1. bare m-HfO₂(1̄11) surface, surface Hf atom (bonded to 6 O, and to O and C of the adsorbate; 0.9 Å below the adsorbate-free surface's top heavy atom) beside intact adsorbed CO2, coverage 0.76 per nm²: PBEsol ΔSCF on r2SCAN+rVV10 geometries (remark: its lab check passed, but had no case like this; its calibration, in a metal, may not carry over; less sure for a transition metal in a compound) E_B(Hf 4f7/2) (adsorbate-free surface E_vac = 0, calibrated to one experimental line) 21.53 eV